DFT results

Compound, Space group, Case, Method, Remark, Result
Sc3RhGa2, P4/mmm, "V_Ga^{×}, 24 atoms/cell", r2SCAN meta-GGA, doubtful: the result may have an error that comes from the set-up or the analysis, mean outward shift of the defect site's first shell of neighbours -0.030 Å
LaSc3Al8, Cm, "V_Sc^{×} (next to 12 Al and 4 Sc), 36 atoms/cell", r2SCAN meta-GGA, -, mean outward shift of the defect site's first shell of neighbours 0.001 Å; largest shift of a host atom 0.310 Å